According to PBEsol, Cu3PSSe3 (space group Cm) (remark: without LO-TO splitting) has an ω_max(Γ) of 402 1/cm.
At the LDA (VWN) level, AgRu4MoNb2 (space group P4/mmm) shows a D(E) averaged from about 0.2 eV below to about 0.2 eV above E_F of 0.822 states/eV per atom.
According to LDA, TaCu (space group Pm-3m) has a formation energy of 0.2 eV atom⁻¹.
According to HSE06, PtBa4 (space group Pm-3m) has a cell volume per atom of 53 Å³ per atom.